Calculated properties

compound & case & functional & remark & core-level C 1s binding-energy shift relative to C bonded to H and 2 C in gaseous aniline, a mean over 5 such atoms [eV] \\
\hline
F-terminated amorphous HfO$_2$ (6.7 F nm⁻²) & C atom (bonded to H and 2 C; one of 5 alike) of intact adsorbed aniline, coverage 0.84 per nm² & HSE06 ΔSCF on r2SCAN+rVV10 geometries & not checked against measurements; one small patch, and a learned potential made the glass; the surface is metastable, as it has a lower form & 0.85 \\